r²SCAN, with a whole hole predicts that Mn6Ta3Ti3Ge5Si (Amm2) (element: Si, hole: whole) has a full-core-hole (FCH) Si 1s photoabsorption cross section at the lowest-energy peak of 0.202 Mb.